Simulation summary

Calculations on Al2TeSe2 (No. 109) with HSE06 yield an optical dielectric constant of 5.45, a refractive index n of 2.33, a birefringence Δn of 0.060, a reflectivity below the band gap of 0.160 and an electronic polarizability of 20.1 Å³ per formula unit.
Calculations on Rb3GaO3 (No. 12) with HSE06 yield an optical dielectric constant of 2.80, a refractive index n of 1.67, a birefringence Δn of 0.055, a reflectivity below the band gap of 0.063 and an electronic polarizability of 12.5 Å³ per formula unit.
Calculations on InPSe3S (No. 1) with HSE06 yield an optical dielectric constant of 5.99, a refractive index n of 2.45, a birefringence Δn of 0.102, a reflectivity below the band gap of 0.176 and an electronic polarizability of 24.0 Å³ per formula unit.
Calculations on Ba2Ag(BO3)2 (No. 12) with r²SCAN and HSE06 yield an optical dielectric constant of 4.15, an ionic dielectric constant ε_ion of 6.07, a refractive index n of 2.04, a birefringence Δn of 0.646, a reflectivity below the band gap of 0.117 and an electronic polarizability of 19.3 Å³ per formula unit.
Calculations on InO (I4/mmm) with r2SCAN yield an optical dielectric constant of 5.25, an ionic dielectric constant ε_ion of 4.95, a refractive index n of 2.29, a birefringence Δn of 0.480, a reflectivity below the band gap of 0.154 and an electronic polarizability of 5.10 Å³ per formula unit.
Calculations on Ag3NbSe4 (No. 215) with HSE06 yield an optical dielectric constant of 5.15, a refractive index n of 2.27, a birefringence Δn of 0.000, a reflectivity below the band gap of 0.151 and an electronic polarizability of 31.9 Å³ per formula unit.
Calculations on In3VO6 (No. 148) with r²SCAN+U and PBEsol+U yield an optical dielectric constant of 5.30, an ionic dielectric constant ε_ion of 7.10, a refractive index n of 2.30, a birefringence Δn of 0.062, a reflectivity below the band gap of 0.156 and an electronic polarizability of 17.4 Å³ per formula unit.
Calculations on K4SrU3O12 (No. 229) with r2SCAN (remark: has imaginary modes) yield an optical dielectric constant of 4.05, a refractive index n of 2.01, a birefringence Δn of 0.000, a reflectivity below the band gap of 0.113, an electronic polarizability of 39.7 Å³ per formula unit and a frequency of the highest polar LO mode of 771 1/cm.
With HSE06, we obtain for Co3FeSe4 (Cm) an optical dielectric constant of 9.22, a refractive index n of 3.04, a birefringence Δn of 0.832, a reflectivity below the band gap of 0.255 and an electronic polarizability of 29.4 Å³ per formula unit.
Calculations on Lu2TiO5 (Cmcm) with HSE06 yield an optical dielectric constant of 3.84, a refractive index n of 1.96, a birefringence Δn of 0.061, a reflectivity below the band gap of 0.105 and an electronic polarizability of 12.9 Å³ per formula unit.
Calculations on MgTiIr2 (Fm-3m) with HSE06 yield an optical dielectric constant of 46.0, a refractive index n of 6.78, a birefringence Δn of 0.000, a reflectivity below the band gap of 0.552 and an electronic polarizability of 13.0 Å³ per formula unit.
With HSE06, we obtain for cotunnite-type stannous chloride (No. 62) an optical dielectric constant of 4.55, a refractive index n of 2.13, a birefringence Δn of 0.192, a reflectivity below the band gap of 0.131 and an electronic polarizability of 10.2 Å³ per formula unit.
Calculations on Ca2Bi2O5 (No. 14) with r2SCAN (remark: has imaginary modes) yield an optical dielectric constant of 4.90, a refractive index n of 2.21, a birefringence Δn of 0.295, a reflectivity below the band gap of 0.143, an electronic polarizability of 19.2 Å³ per formula unit and a frequency of the highest polar LO mode of 649 1/cm.
In the lab, Tb2O3 (Ia-3) shows an electronic permittivity of 4.5 (cubic C-type) and a refractive index of 1.94 (ceramic). Calculations on terbium(III) oxide (Tb2O3) (No. 206) with r2SCAN yield an optical dielectric constant of 3.83, an ionic dielectric constant ε_ion of 9.24, a refractive index n of 1.96, a birefringence Δn of 0.000, a reflectivity below the band gap of 0.105 and an electronic polarizability of 8.81 Å³ per formula unit.
Calculations on TeOF2 (P21) with r²SCAN and r²SCAN+rVV10 yield an optical dielectric constant of 3.24, an ionic dielectric constant ε_ion of 8.53, a refractive index n of 1.80, a birefringence Δn of 0.044, a reflectivity below the band gap of 0.082 and an electronic polarizability of 5.97 Å³ per formula unit.
Calculations on MgZnTe2 (No. 122) with r²SCAN and r²SCAN+rVV10 yield an optical dielectric constant of 6.21, an ionic dielectric constant ε_ion of 2.46, a refractive index n of 2.49, a birefringence Δn of 0.015, a reflectivity below the band gap of 0.182 and an electronic polarizability of 18.6 Å³ per formula unit.
With r²SCAN+U and HSE06, we obtain for Mg2ScWO6 (No. 1) an optical dielectric constant of 4.14, an ionic dielectric constant ε_ion of 13.6, a refractive index n of 2.04, a birefringence Δn of 0.053, a reflectivity below the band gap of 0.116 and an electronic polarizability of 13.4 Å³ per formula unit.
Calculations on Sr3Si2P4 (C2/c) with r²SCAN and r²SCAN+rVV10 yield an optical dielectric constant of 7.70, an ionic dielectric constant ε_ion of 6.36, a refractive index n of 2.77, a birefringence Δn of 0.132, a reflectivity below the band gap of 0.221 and an electronic polarizability of 36.8 Å³ per formula unit.
With r²SCAN and r²SCAN+rVV10, we obtain for potassium diselenide (K2Se2) (No. 189) an optical dielectric constant of 3.41, an ionic dielectric constant ε_ion of 2.04, a refractive index n of 1.85, a birefringence Δn of 0.381, a reflectivity below the band gap of 0.089 and an electronic polarizability of 14.4 Å³ per formula unit.
With HSE06, we obtain for Ga5P3Se2S (No. 25) an optical dielectric constant of 7.46, a refractive index n of 2.73, a birefringence Δn of 0.041, a reflectivity below the band gap of 0.215 and an electronic polarizability of 39.4 Å³ per formula unit.
With HSE06, we obtain for cesium oxotetrafluorovanadate(V) (CsVOF4) (No. 62) an optical dielectric constant of 2.33, a refractive index n of 1.53, a birefringence Δn of 0.021, a reflectivity below the band gap of 0.043 and an electronic polarizability of 8.90 Å³ per formula unit.
With r2SCAN, we obtain for Na4OBr2 (No. 139) an optical dielectric constant of 2.79, an ionic dielectric constant ε_ion of 5.39, a refractive index n of 1.67, a birefringence Δn of 0.003, a reflectivity below the band gap of 0.063 and an electronic polarizability of 13.3 Å³ per formula unit.
With r²SCAN+U and HSE06, we obtain for Fe2O(SO4)2 (C2/m) an optical dielectric constant of 3.37, an ionic dielectric constant ε_ion of 5.79, a refractive index n of 1.84, a birefringence Δn of 0.054, a reflectivity below the band gap of 0.087 and an electronic polarizability of 16.4 Å³ per formula unit.
Calculations on Sr4As2O (I4/mmm) with HSE06 yield an optical dielectric constant of 6.58, a refractive index n of 2.57, a birefringence Δn of 0.085, a reflectivity below the band gap of 0.193 and an electronic polarizability of 29.5 Å³ per formula unit.